DFT results

mBJ predicts that ordered Sn₀.₅Si₀.₅O₂ (space group F4̄3m, cubic) (remark: doubtful) has a hole effective mass (harmonic mean over directions) of 3.528 m₀.
DFT (PBE) predicts that MoRu₄NbC₆ (space group P6̄m2, hexagonal) (+3% [0001] uniaxial strain) has a D(E) averaged from about 0.4 eV below to about 0.4 eV above EF of 0.537 states/eV per atom.
PET-OMat-S (machine-learned potential) gives ZrSi₅C₂Ge₄ (space group Cm, monoclinic) a ΔHf of 0.13 eV atom⁻¹.
r2SCAN meta-GGA predicts that Al₂GaCoO₆ (space group R3, rhombohedral) has a maximum local spin moment of 0.000 μB.